{"formula": "Pb2Cd3S3Se2", "sg": "R3m", "xc": "DFT (r2SCAN)", "conduction-band effective mass [m₀]": 0.68}
{"formula": "In₆WO₁₂", "sg": "#148", "xc": "DFT-LDA", "calculated direct gap E_g,dir [eV]": 2.055}
{"formula": "Mo₂IrCo", "sg": "#123", "xc": "MACE-MPA-0 (machine-learned potential)", "incompressibility [GPa]": 295}
{"formula": "ZrTaSiGe", "sg": "#47", "xc": "DFT (r2SCAN)", "E_form [eV per atom]": -0.3}
{"formula": "Mg2Hg2S3Se", "sg": "Cmm2", "xc": "MACE-MPA-0 (machine-learned potential)", "shear modulus (VRH average) [GPa]": 16.23, "Hill-averaged Young's modulus [GPa]": 43.77, "isotropic Poisson ratio (VRH)": 0.349, "v_L (polycrystal) [km s⁻¹]": 3.750, "aggregate shear-wave velocity V_S [km s⁻¹]": 1.807, "Θ_D (elastic) [K]": 203.9}
{"formula": "Mg₂Sc₂Ti", "sg": "#139", "xc": "DFT (r2SCAN)", "mean atomic volume [Å^3/atom]": 22}
{"formula": "CaFeCl₅", "sg": "#15", "xc": "hybrid DFT (HSE06)", "remark": "not the ground state", "maximum site-projected spin moment [μB]": 4.175}
{"formula": "TaRuCoGa", "sg": "#215", "xc": "DFT (PBEsol)", "mean atomic volume [Å^3/atom]": 14}